First-principles data

MoYBa2O6 (0 0 1) [P-1, No. 2], top layer YMoO4, then O, from the bulk band edges / r²SCAN+U / E_vac − E_VBM: 4.02 eV